m-hafnium(IV) oxide, Mg_{Hf}–N_{O} center, charge +2, spin 1/2, on the O site with 3 Hf at a mean 2.08 Å, about C1 symmetry, nucleus: N with 2 O at 1.31 to 1.36 Å, 1 Mg at 2.03 Å and 1 Hf at 2.61 Å, part of the defect and with the most spin; HSE06 hybrid DFT; integrated p spin density inside the atomic PAW sphere: 0.405 electrons
α-quartz silicon(IV) oxide in P3221, B_{Si}–C_{O} center, charge -1, spin 1, about C1 symmetry, nucleus: O with 1 B at 1.47 Å and 1 Si at 1.57 Å, 2.5 Å from the atom with the most spin; HSE06 hybrid DFT; integrated p spin density inside the atomic PAW sphere: 0.020 electrons